{"formula": "Al(100) [Fm-3m]/Bi4Si3O12(110) [I-43d] interface, fit 2", "xc": "r2SCAN+rVV10", "shortest distance across the interface [angstrom]": 1.72, "interface dipole [eV]": -0.272}
{"formula": "Fddd BaAu2P4(001) on P63mc CdSe(10-10)", "xc": "r2SCAN+rVV10", "shortest distance across the interface [angstrom]": 2.31}
{"formula": "AlTi4N3(0001) [P63/mmc]/ZrO2(210) [Pca21] interface", "xc": "r2SCAN+rVV10", "shortest distance across the interface [angstrom]": 2.10, "interface dipole [eV]": 1.82}
{"formula": "Pt(111) [Fm-3m]/CoF2(101) [P42/mnm] interface", "xc": "r2SCAN+rVV10", "shortest distance across the interface [angstrom]": 2.28, "interface dipole [eV]": 0.110}